We ran MACE-MPA-0+D3(BJ) (machine-learned potential) on W4SSe7 (Pm) (+1.2% shear strain between [010] and [001]) and found that its ΔE vs. the undeformed cell is 0.171 meV per atom and its shearing stress (τ) is 0.222 GPa.